Computed values

Crystal	Symmetry	Case	Theory	Result	experiment
PtSbAs	P213	-	HSE06+D3	calculated direct band gap 0.90 eV; crystal density 11.23 g/cm³	-
Hg9Ag2Sb4I8	P-4	-	DFT (r2SCAN)	formation energy per atom -0.21 eV per atom	-
TiO2	Pnma	-	DFT (r2SCAN)	crystal density 2.70 g/cm³; cohesion energy 6.71 eV per atom	TiO2 (phase not stated): cohesive energy 6.45 eV per atom (heats of formation); TiO2 (rutile, P42/mnm): density 4.1 g/cm³ (powder)
ScO(OH)	Cmc21	-	DFT (r2SCAN)	formation energy per atom -2.81 eV per atom	ScO(OH) (orthorhombic): formation enthalpy -1093.3 kJ/mol, or -2.8328 eV/atom (298 K)
WCa2H7	Fmm2	element: H	PET-MAD, harmonic (on a structure that the potential relaxed and DFT didn't)	MLIP-predicted lowest ω_opt(Γ) (< 0 if imaginary) -139 cm⁻¹; highest zone-centre mode wavenumber from an ML force field neglecting LO/TO splitting 1915 cm⁻¹; lowest phonon frequency at cell-doubling wavevectors from a machine-learning potential (negative if imaginary) -234 cm⁻¹; frequency of the most unstable phonon mode with a machine-learned interatomic potential (negative, or 0 if all modes are stable) -234 cm⁻¹; MLIP maximum phonon frequency 1915 cm⁻¹	-
PaO2(IO3)	Pmn21	-	DFT (r2SCAN)	mean atomic volume 17.5 Å^3/atom	-
PtPdSc2	Amm2	-	DFT (r2SCAN)	solar absorption efficiency of a flat surface 44 %; LSPR quality factor −ε′/ε″ (λ = 633 nm) 0.10; reflectivity at 633 nm 53 %; daylight transmittance at a film thickness of 10 nm 29 %; ΔR between polarizations at 633 nm 20 points; principal plasma energy ratio ħω_p,mid/ħω_p,max 0.95	-
LiRaF3	Pm-3m	-	HSE06, on the structure from r2SCAN	high-frequency dielectric constant (HSE06) 2.49	-